DFT results

MnRhAu2 in P4/mmm by r²SCAN => mean Bader charge (Mn) 1.03 e, mean Bader charge (Rh) -0.19 e, mean Bader charge (Au) -0.42 e
MnInF3 in Pm-3m, no. 221 by r2SCAN+U => magnetic moment 0.0 μB per atom
Ti6VRh5 in Cmmm, no. 65 by r²SCAN => states at the Fermi level 0.71 per eV per atom
YRhSb in Pnma, no. 62 by r²SCAN => plasma frequency 3.63 eV, rms Fermi velocity 4.92 ×10⁵ m/s, resistivity times mean free path 19.1 ×10⁻¹⁶ Ω m², lowest plasma frequency 2.99 eV, highest plasma frequency 4.44 eV, resistivity times mean free path along best axis 12.3 ×10⁻¹⁶ Ω m²
SrPdIn4 in Cmcm, no. 63 by r²SCAN => volume 25 Å³ per atom
Na4LiReO6 in C2/m by r²SCAN => energy above hull 14 meV/atom, cohesive energy 4.48 eV/atom, density 4.67 g/cm³, formation energy with spin-orbit coupling -1.938 eV/atom
ScAu2Zn2Ga2 in R-3m, no. 166 by r²SCAN (remark: metallic, and in good metals electrons carry most of the heat) => bulk over shear modulus 3.42, longitudinal sound speed 3.88 km/s, transverse sound speed 1.78 km/s, mean sound speed 2.01 km/s, Debye temperature 231 K, minimum lattice thermal conductivity 0.62 W/(m K)
Au2AgIn in Pmmn, no. 59 by r²SCAN => electrons per atom (filled shells, In 5p) 2.5, band centre from the Fermi level (filled shells, In 5p) -3.86 eV
Ca5Zn4Ge in P4/mmm, no. 123 by r²SCAN => unscreened plasma energy of free electrons 5.50 eV, least unscreened plasma energy over polarisations 4.46 eV, lowest plasmon 11.93 eV, plasmonic quality −ε1/ε2 at 633 nm 0.56, sunlight absorbed by an opaque piece 30 %, daylight through a 10 nm film 40 %
YAl7N8 in Cm by r²SCAN => field gradient Vzz (Y) -3.58 ×10²¹ V/m², field gradient's asymmetry (Y) 0.14
Sr8Rh3RuO16 in I-4, no. 82 by HSE => computed least direct gap 1.01 eV
Mg3Mn2Si4O14 in C2/c by r2SCAN+U => electron density of states mass 5.0 m_e, effective density of conduction states at 300 K 2.8e+20 per cm³, distance to the next conduction band of its spin 0.02 eV, distance to the conduction bottom of the other spin 1.18 eV, hole mass 25 m_e, hole density of states mass 8.2 m_e
Cs2Li2BaI6 in C2/m by r2SCAN+rVV10 => energy above hull 88 meV/atom, cohesive energy 3.07 eV/atom, density 3.72 g/cm³, formation energy with spin-orbit coupling -1.627 eV/atom
CdCoPuO6 in P-31c by r2SCAN+U => electron effective mass 14.00 electron masses
KNO3-IV by r²SCAN => electron effective mass 9.50 electron masses
Ag2MnSnTe4 in I-42m, no. 121 by r2SCAN+rVV10 => distance to the next valence band of its spin 0.01 eV